We ran rev-vdW-DF2 on an ordered monolayer of the alkyne C8H6 (R-C≡CH → RCC* + ½ H2, R = phenyl) on bare Co(0001) (3.17 molecules per nm², 1 per cell) (remark: not checked against measurements; uncertain by about 0.2 μB) and found that its change in the ferromagnetic slab's spin moment on coating is -1.6 μB per molecule.

When an ordered monolayer of the phosphonic acid C11H23O3P (R-PO(OH)2 → RPO3H* + ½ H2, R = undec-10-enyl) on clean Ni(111) single-crystal surface (surface density 3.21 molecules per nm², 1 in each cell) is calculated with rev-vdW-DF2 (remark: not checked against measurements; uncertain by about 0.2 μB), the change in the ferromagnetic slab's spin moment on coating is 0.3 μB per molecule.